Computed values

1. CH3-terminated a-SiO2 (a proxy for SiOCH, with Si-CH3 and OH coverages of 2.8 and 1.4 nm⁻², respectively) holding the species formed in O-H* + MoF6 → O-MoF5* + HF, H2 adsorbed, lateral cell area 1.45 nm², under 10 Pa of gas: transition-state theory on r2SCAN+rVV10 (remark: not checked against measurements; one patch of a glass that a learned potential made; the slab may have a lower form) log10 of the equilibrium fractional coverage by the intact molecule at 250 °C, ignoring reactions -7.2
2. amorphous Si3N4 with surface densities of 4.3 NH2 and 4.3 NH per nm², H2 adsorbed on a full inhibitor layer of benzotriazole (bound by benzotriazole + NH2* → C6H4N3* + NH3; 3.4 per nm²), lateral cell area 1.16 nm², under 10 Pa of gas: transition-state theory on rev-vdW-DF2//r2SCAN+rVV10 (remark: r2SCAN+rVV10 missed its lab check on layers' densities and losses; one patch of a glass that a learned potential made; the slab has a lower form) log10 of the equilibrium fractional coverage by the intact molecule at 250 °C, ignoring reactions -7.2
3. amorphous Al2O3 with 7.2 OH per nm², tricarbonyl(cycloheptatriene)molybdenum adsorbed on a full inhibitor layer of acetic acid (bound by AcOH + OH* → C2H3O2* + H2O; 5.4 per nm²), less one molecule per cell,, 1.11 nm² cell, gas at 10 Pa: transition-state theory on optB88-vdW//r2SCAN+rVV10 (remark: not checked against measurements; one patch of a glass that a learned potential made; the reference layer relaxed to a lower form; the slab has a lower form; with estimated vibrations) log10 of the equilibrium fractional coverage by the intact molecule at 250 °C, ignoring reactions -4.6